Simulation summary

We ran r²SCAN on interstitial H in amorphous In-Ga-Zn oxide (In:Ga:Zn = 10:1:1) (charge +1, as a hydroxyl whose O is bonded to Zn at 1.93 Å, In at 2.08 Å, with the next O 1.51 Å from H) (remark: a learned potential made the glass; this method's wavenumbers just missed their lab check) and found that its harmonic O-H stretch wavenumber is 3008 cm-1 and its O-H bond length is 0.996 Å.